DFT results

Formula; Case; Theory; Result
gaseous BBr3(py)⁺; doublet, cation of: tribromo(pyridine)boron; ωB97X-D3(BJ); "shortest center-to-ligand B-Br distance 1.920 angstrom; max. central atom-ligand distance d(B-Br) 2.044 angstrom; boron–nitrogen distance 1.559 angstrom; narrowest Br–B–Br angle 85 deg; ∠(Br–B–Br)_max 114 deg; smallest angle between B–Br and B–N bonds at the same B atom 111 deg"
gaseous BBr3(OMe2); -; PBE0-D3(BJ); "shortest B–Br bond distance between the central atom and a ligand 1.983 angstrom; r_max(B–Br), central atom to ligand 1.997 angstrom; R(B-O), central atom-ligand 1.592 angstrom; IAO charge on the central B 0.03 e; Bader partial charge on the B centre 1.67 e"